Calculated properties

Within PBEsol, Si: silicon with 1 Al, 1 Si and 1 H added, in charge state +2, structure d1e68b is found to have an energy referenced to the starting point of -0.58 eV.